{"formula": "ordered Sn0.5Ge2.5C", "sg": "P3m1", "xc": "rev-vdW-DF2", "formation enthalpy [eV/atom]": 0.4}